wurtzite AlN in P63mc, Ca on Al's site next to Si on Al's site, charge +1, spin 1/2, about C1 symmetry, nucleus: N with 4 Al at 1.86 to 1.90 Å, 2.79 Å from the atom with the most spin / r2SCAN on HSE06 geometries (remark: in a test radical the isotropic part was over 25% off the all-electron value) / isotropic ¹⁴N hyperfine coupling a 4.63 MHz / axial ¹⁴N hyperfine coupling b (A∥ = a + 2b) 3.47 MHz